Calculated properties

Compound, Space group, Case, Functional, net spin moment [Bohr magnetons per atom], experiment
BaNi2PAs, "P4mm, tetragonal", -, PBE, 0.09, -
Ni, Fm-3m, -, r2SCAN, 0.73, "saturation moment per atom = 0.606 μB (fcc, 0 K)"
Fe3AsO7, "R3m, rhombohedral", constrained to the Fe3PO7 lattice, PBE, 1.34, -
Ge2V2Te5, "P-3m1, trigonal", "P-3m1-type order, 43% pairs of dissimilar atoms", vdW-DF-C09, 0.48, -